At the harmonic transition-state theory on r²SCAN+rVV10//rev-vdW-DF2 level, the surface reaction Al(C2H5)3(ads) → Al(C2H5)2(ads) + C2H5(ads) on Al/Sc-terminated Al3Sc(111) with preadsorbed Sc at a coverage of 10.3 nm⁻² (simulation cell of 1.16 nm² in the surface plane) (remark: the same calculation in rev-vdW-DF2 missed its lab check on clean surfaces' barriers; the surface itself rearranges; the saddle has no imaginary mode on a rigid slab; the program warned about an electronic state; may be too fast, as any rise to the separated fragments isn't counted) shows a decadic logarithm of the forward rate coefficient in s⁻¹ at 200 °C of 6.9, a decadic logarithm of the forward rate coefficient in s⁻¹ at 300 °C of 8.1 and a decadic logarithm of the forward rate coefficient in s⁻¹ at 400 °C of 9.0.

According to harmonic transition-state theory on optB88-vdW//rev-vdW-DF2, the reaction Ru(chd)* → Ru(cyclo[CH2CHCHCHCHCH])* + H* on Al-terminated RuAl(100) (chd: 1,3-cyclohexadiene) (remark: the same calculation in rev-vdW-DF2 missed its lab check on barriers; the barrier may be too low, as DFT didn't follow the whole path) has a decadic logarithm of the forward rate coefficient in s⁻¹ at 200 °C of 7.5, a decadic logarithm of the forward rate coefficient in s⁻¹ at 300 °C of 8.4, a decadic logarithm of the forward rate coefficient in s⁻¹ at 400 °C of 9.1 and a lg(k_rev/s⁻¹) at 300 °C, site-normalised, unit coverages of 8.8.

According to harmonic transition-state theory on RPBE//rev-vdW-DF2, the reaction of adsorbed RuCl4 with adsorbed Si(CH3)3 to form adsorbed RuCl3 and SiCl(CH3)3 on Ru(0001) (remark: close to its periodic image, so may depend on the cell's size; the barrier may be too low, as DFT didn't follow the whole path; only an estimate, as no saddle converged) has a log10 of the forward rate constant in site⁻¹ s⁻¹ at 200 °C and unit coverages of -8.2, a log10 of the forward rate constant in site⁻¹ s⁻¹ at 300 °C and unit coverages of -3.9, a log10 of the forward rate constant in site⁻¹ s⁻¹ at 400 °C and unit coverages of -0.9 and a lg(k_rev/s⁻¹) at 300 °C, site-normalised, unit coverages of -2.7.

At the harmonic transition-state theory on rev-vdW-DF2 level, the reaction Al(CH3)3Cl* → Al(CH3)2Cl* + CH3* on Cu(111) (remark: this method missed its lab check on barriers) shows a decadic logarithm of the forward rate coefficient in s⁻¹ at 200 °C of 8.9, a decadic logarithm of the forward rate coefficient in s⁻¹ at 300 °C of 9.5, a decadic logarithm of the forward rate coefficient in s⁻¹ at 400 °C of 9.9 and a lg(k_rev/s⁻¹) at 300 °C, site-normalised, unit coverages of 7.4.

According to harmonic transition-state theory on rev-vdW-DF2, the reaction Rh(acac)(CO)2* → Rh(CO)2* + acac* on Rh(111) precovered with 5.7 NH per nm² (1.57 nm² cell, acac: acetylacetonate) (remark: this method missed its lab check on clean surfaces' barriers; DFT didn't follow the whole path; may be too fast, as any rise to the separated fragments isn't counted) has a decadic logarithm of the forward rate coefficient in s⁻¹ at 200 °C of -5.0, a decadic logarithm of the forward rate coefficient in s⁻¹ at 300 °C of -1.8, a decadic logarithm of the forward rate coefficient in s⁻¹ at 400 °C of 0.4 and a log10 γ (reaction probability per gas-phase collision with the surface, no blocking by the layer, 300 °C) of -0.2.

According to harmonic transition-state theory on RPBE//rev-vdW-DF2, the reaction Si3H8* + Cl* → SiH3SiH2SiH2* + HCl* on Mo/Si-terminated tetragonal MoSi2(110) (remark: an adsorbate has partly split) has a log10 of the forward rate constant in site⁻¹ s⁻¹ at 200 °C and unit coverages of 1.6, a log10 of the forward rate constant in site⁻¹ s⁻¹ at 300 °C and unit coverages of 3.6 and a log10 of the forward rate constant in site⁻¹ s⁻¹ at 400 °C and unit coverages of 5.0.

According to harmonic transition-state theory on optB88-vdW//rev-vdW-DF2, Ir(c-CCHCHCHCH)* → Ir* + c-CCHCHCHCH* on Ir(211) (remark: the same calculation in rev-vdW-DF2 missed its lab check on barriers) has a decadic logarithm of the forward rate coefficient in s⁻¹ at 200 °C of -0.9, a decadic logarithm of the forward rate coefficient in s⁻¹ at 300 °C of 1.6, a decadic logarithm of the forward rate coefficient in s⁻¹ at 400 °C of 3.4 and a lg(k_rev/s⁻¹) at 300 °C, site-normalised, unit coverages of 4.2.

At the harmonic transition-state theory on r²SCAN+rVV10//rev-vdW-DF2 level, splitting of chemisorbed CH3C(CH)NH2 into adsorbed CH3C(CH)NH and a hydrogen adatom on Si-terminated CoSi2(111) (remark: the same calculation in rev-vdW-DF2 missed its lab check on barriers) shows a decadic logarithm of the forward rate coefficient in s⁻¹ at 200 °C of 5.4, a decadic logarithm of the forward rate coefficient in s⁻¹ at 300 °C of 6.6, a decadic logarithm of the forward rate coefficient in s⁻¹ at 400 °C of 7.4 and a lg(k_rev/s⁻¹) at 300 °C, site-normalised, unit coverages of -0.3.

According to harmonic transition-state theory on optB88-vdW//rev-vdW-DF2, the reaction CH2OH* → HCHO* + H* on Al/Co-terminated CoAl(110) (remark: the same calculation in rev-vdW-DF2 missed its lab check on barriers) has a decadic logarithm of the forward rate coefficient in s⁻¹ at 200 °C of 8.1, a decadic logarithm of the forward rate coefficient in s⁻¹ at 300 °C of 9.0, a decadic logarithm of the forward rate coefficient in s⁻¹ at 400 °C of 9.6 and a lg(k_rev/s⁻¹) at 300 °C, site-normalised, unit coverages of -0.2.

According to harmonic transition-state theory on optB88-vdW//rev-vdW-DF2, the reaction AlH(N(CH3)3)* → AlH* + N(CH3)3* on Al/Ni-terminated NiAl(110) (remark: the same calculation in rev-vdW-DF2 missed its lab check on barriers) has a decadic logarithm of the forward rate coefficient in s⁻¹ at 200 °C of 7.3, a decadic logarithm of the forward rate coefficient in s⁻¹ at 300 °C of 8.4, a decadic logarithm of the forward rate coefficient in s⁻¹ at 400 °C of 9.1 and a lg(k_rev/s⁻¹) at 300 °C, site-normalised, unit coverages of 8.6.

According to harmonic transition-state theory on r²SCAN+rVV10//rev-vdW-DF2, cyclo[CH(O)CHCHCHCHCH]* + * → cyclo[CCHCHCH(O)CHCH]* + H* over Mo(110) (remark: the same calculation in rev-vdW-DF2 missed its lab check on barriers) has a decadic logarithm of the forward rate coefficient in s⁻¹ at 200 °C of 3.3, a decadic logarithm of the forward rate coefficient in s⁻¹ at 300 °C of 5.1, a decadic logarithm of the forward rate coefficient in s⁻¹ at 400 °C of 6.3 and a lg(k_rev/s⁻¹) at 300 °C, site-normalised, unit coverages of 4.1.

According to harmonic transition-state theory on optB88-vdW//rev-vdW-DF2, dissociation of adsorbed CH3N(CH3)CHC(CH2)O into adsorbed CH3N(CH2)CHC(CH2)O and an adsorbed H atom on Ni-terminated δ-Ni2Si(100) (axes b < a < c) (remark: the same calculation in rev-vdW-DF2 missed its lab check on barriers) has a decadic logarithm of the forward rate coefficient in s⁻¹ at 200 °C of 3.1, a decadic logarithm of the forward rate coefficient in s⁻¹ at 300 °C of 4.8, a decadic logarithm of the forward rate coefficient in s⁻¹ at 400 °C of 6.1 and a lg(k_rev/s⁻¹) at 300 °C, site-normalised, unit coverages of 7.1.

According to harmonic transition-state theory on RPBE//rev-vdW-DF2, the reaction MoCl5* + SiCl3* → MoCl4* + SiCl4* on Si-terminated Mo3Si(110) has a log10 of the forward rate constant in site⁻¹ s⁻¹ at 200 °C and unit coverages of 1.8, a log10 of the forward rate constant in site⁻¹ s⁻¹ at 300 °C and unit coverages of 3.7 and a log10 of the forward rate constant in site⁻¹ s⁻¹ at 400 °C and unit coverages of 5.0.

According to harmonic transition-state theory on optB88-vdW//rev-vdW-DF2, the loss of one H atom from adsorbed CH3C(CH)O to the Co(0001) surface, leaving CH3C(C)O* and H* (remark: the same calculation in rev-vdW-DF2 missed its lab check on barriers) has a decadic logarithm of the forward rate coefficient in s⁻¹ at 200 °C of 7.6, a decadic logarithm of the forward rate coefficient in s⁻¹ at 300 °C of 8.7, a decadic logarithm of the forward rate coefficient in s⁻¹ at 400 °C of 9.5 and a lg(k_rev/s⁻¹) at 300 °C, site-normalised, unit coverages of 8.9.

According to harmonic transition-state theory on RPBE//rev-vdW-DF2, the reaction Al(CH3CH(CH2)CH3)2(CH3)* → Al(CH3CH(CH2)CH3)(CH3)* + CH3CH(CH2)CH3* on Al-terminated γ-TiAl(110) (remark: the reactant is unbound in this method, so this means little) has a decadic logarithm of the forward rate coefficient in s⁻¹ at 200 °C of 12.9, a decadic logarithm of the forward rate coefficient in s⁻¹ at 300 °C of 13.0 and a decadic logarithm of the forward rate coefficient in s⁻¹ at 400 °C of 13.0.

At the harmonic transition-state theory on r²SCAN+rVV10//rev-vdW-DF2 level, the dissociation of adsorbed CH3CH2CH into adsorbed CH3CH2C and H on the N/Ti-terminated TiN(100) surface (remark: the same calculation in rev-vdW-DF2 missed its lab check on barriers) shows a decadic logarithm of the forward rate coefficient in s⁻¹ at 200 °C of 4.0, a decadic logarithm of the forward rate coefficient in s⁻¹ at 300 °C of 5.6, a decadic logarithm of the forward rate coefficient in s⁻¹ at 400 °C of 6.7 and a lg(k_rev/s⁻¹) at 300 °C, site-normalised, unit coverages of 10.0.

At the harmonic transition-state theory on optB88-vdW//rev-vdW-DF2 level, splitting of chemisorbed SiF2I into adsorbed SiFI and a fluorine adatom on Si-terminated NiSi2(111) (remark: the same calculation in rev-vdW-DF2 missed its lab check on barriers) shows a decadic logarithm of the forward rate coefficient in s⁻¹ at 200 °C of 1.7, a decadic logarithm of the forward rate coefficient in s⁻¹ at 300 °C of 3.6, a decadic logarithm of the forward rate coefficient in s⁻¹ at 400 °C of 5.0 and a lg(k_rev/s⁻¹) at 300 °C, site-normalised, unit coverages of 4.7.

At the harmonic transition-state theory on rev-vdW-DF2 level, the reaction Hf(HCl)NCl2* → HfNCl2* + HCl* on Hf/N-terminated HfN(100) (remark: this method missed its lab check on barriers; freeing the products takes more than this barrier; a reactant or product has no intact minimum) shows a decadic logarithm of the forward rate coefficient in s⁻¹ at 200 °C of 11.7, a decadic logarithm of the forward rate coefficient in s⁻¹ at 300 °C of 11.9 and a decadic logarithm of the forward rate coefficient in s⁻¹ at 400 °C of 12.0.

At the harmonic transition-state theory on rev-vdW-DF2 level, the reaction Ir(Me-amd)* → Ir* + Me-amd* on Si-terminated IrSi(011) (axes b < a < c) (Me-amd: N,N'-dimethylacetamidinate) (remark: this method missed its lab check on barriers) shows a decadic logarithm of the forward rate coefficient in s⁻¹ at 200 °C of 3.3, a decadic logarithm of the forward rate coefficient in s⁻¹ at 300 °C of 4.9, a decadic logarithm of the forward rate coefficient in s⁻¹ at 400 °C of 6.1 and a lg(k_rev/s⁻¹) at 300 °C, site-normalised, unit coverages of 8.1.

At the harmonic transition-state theory on rev-vdW-DF2 level, the reaction IrF4* → IrF3* + F* on Al/Ir-terminated IrAl(110) (remark: this method missed its lab check on barriers; the saddle has no imaginary mode on a rigid slab; further bonds break past the saddle) shows a decadic logarithm of the forward rate coefficient in s⁻¹ at 200 °C of 6.6, a decadic logarithm of the forward rate coefficient in s⁻¹ at 300 °C of 7.9, a decadic logarithm of the forward rate coefficient in s⁻¹ at 400 °C of 8.9 and a lg(k_rev/s⁻¹) at 300 °C, site-normalised, unit coverages of 4.6.

At the harmonic transition-state theory on optB88-vdW//rev-vdW-DF2 level, the reaction Si3H8(a) → SiH3SiH2SiH2(a) + H(a) on PtSi(011), Si termination, b < a < c axis convention (remark: the same calculation in rev-vdW-DF2 missed its lab check on barriers) shows a decadic logarithm of the forward rate coefficient in s⁻¹ at 200 °C of 8.2, a decadic logarithm of the forward rate coefficient in s⁻¹ at 300 °C of 8.9, a decadic logarithm of the forward rate coefficient in s⁻¹ at 400 °C of 9.3, a lg(k_rev/s⁻¹) at 300 °C, site-normalised, unit coverages of -1.8 and a log10 of the reactive sticking coefficient at 300 °C of -2.7.

According to harmonic transition-state theory on optB88-vdW//rev-vdW-DF2, the reaction TaNCl* → TaN* + Cl* on N-terminated ε-TaN(10-11) (remark: the same calculation in rev-vdW-DF2 missed its lab check on barriers) has a decadic logarithm of the forward rate coefficient in s⁻¹ at 200 °C of 7.4, a decadic logarithm of the forward rate coefficient in s⁻¹ at 300 °C of 8.3, a decadic logarithm of the forward rate coefficient in s⁻¹ at 400 °C of 8.9 and a lg(k_rev/s⁻¹) at 300 °C, site-normalised, unit coverages of 9.2.

According to harmonic transition-state theory on RPBE//rev-vdW-DF2, the reaction Ti(cyclo[CCHCHCHCH])(Cp)* → Ti(Cp)* + cyclo[CCHCHCHCH]* on Si-terminated C54-TiSi2(111) has a decadic logarithm of the forward rate coefficient in s⁻¹ at 200 °C of 5.3, a decadic logarithm of the forward rate coefficient in s⁻¹ at 300 °C of 6.8 and a decadic logarithm of the forward rate coefficient in s⁻¹ at 400 °C of 7.9.

At the harmonic transition-state theory on rev-vdW-DF2 level, the SiH2I2* → SiH2I* + I* step on ruthenium/silicon-terminated CsCl-type RuSi(110) (remark: this method missed its lab check on barriers; it probably has a faster way to split; only an estimate, as no saddle converged) shows a decadic logarithm of the forward rate coefficient in s⁻¹ at 200 °C of 11.3, a decadic logarithm of the forward rate coefficient in s⁻¹ at 300 °C of 11.6, a decadic logarithm of the forward rate coefficient in s⁻¹ at 400 °C of 11.8, a lg(k_rev/s⁻¹) at 300 °C, site-normalised, unit coverages of 5.7 and a log10 of the reactive sticking coefficient at 300 °C of 0.0.

According to harmonic transition-state theory on optB88-vdW//rev-vdW-DF2, H* + TaHCl4* → H2* + TaCl4* on Al-terminated Al3Ta(110) (remark: the same calculation in rev-vdW-DF2 missed its lab check on barriers; a lower minimum lies just before the saddle) has a log10 of the forward rate constant in site⁻¹ s⁻¹ at 200 °C and unit coverages of 2.8, a log10 of the forward rate constant in site⁻¹ s⁻¹ at 300 °C and unit coverages of 4.7 and a log10 of the forward rate constant in site⁻¹ s⁻¹ at 400 °C and unit coverages of 6.1.

According to harmonic transition-state theory on RPBE//rev-vdW-DF2, the reaction Ni(cyclo[C(CHCH3)CHCHCHCH])(EtCp)* → Ni(EtCp)* + cyclo[C(CHCH3)CHCHCHCH]* on Ni/Si-terminated NiSi(111) (remark: the barrier may be far too high, as the path may not begin at the reactant's lowest pose) has a decadic logarithm of the forward rate coefficient in s⁻¹ at 200 °C of 13.0, a decadic logarithm of the forward rate coefficient in s⁻¹ at 300 °C of 13.1, a decadic logarithm of the forward rate coefficient in s⁻¹ at 400 °C of 13.1 and a lg(k_rev/s⁻¹) at 300 °C, site-normalised, unit coverages of -2.6.

At the harmonic transition-state theory on r²SCAN+rVV10//rev-vdW-DF2 level, the reaction Co(PF3)* → Co* + PF3* on Co/Si-terminated CoSi(100) precovered with 15.4 Si per nm² (simulation cell of 1.17 nm² in the surface plane) (remark: the same calculation in rev-vdW-DF2 missed its lab check on clean surfaces' barriers; the surface itself rearranges; the layer rearranges into a higher form than its reference, and a lower one may exist; the barrier may be too high, as the path starts above the reactants' lowest state; the slab's lower magnetic state isn't used) shows a decadic logarithm of the forward rate coefficient in s⁻¹ at 200 °C of 2.0, a decadic logarithm of the forward rate coefficient in s⁻¹ at 300 °C of 4.0, a decadic logarithm of the forward rate coefficient in s⁻¹ at 400 °C of 5.4 and a lg(k_rev/s⁻¹) at 300 °C, site-normalised, unit coverages of 9.4.